First-principles data

Q: What does r2SCAN+rVV10 give for Cs2KBiCl6 in Fm-3m?
A: The volume per atom is 35.2 Å³/atom.